DFT results

Compound, Space group, Functional, Bulk elastic modulus [GPa]
ScSb3Se3Te3, "R3m, #160", PET-OMat-S+D3(BJ) (machine-learned potential), 39